DFT results

matlockite-type strontium chlorofluoride (P4/nmm); diffusion Monte Carlo on cohesion (with LDA's fixed nodes, against r2SCAN); correction by diffusion Monte Carlo to the cohesive energy -0.02 eV per atom
MgRuO<sub>4</sub> (P2/c); r2SCAN; energy of formation -1.60 eV/atom
half-Heusler LiZnAs (F-43m), (211) surface; r2SCAN; surface energy 0.76 J/m2
NiCuAl(130) surface (Cmcm), non-spin-polarized; r2SCAN; surface energy 2.00 J/m2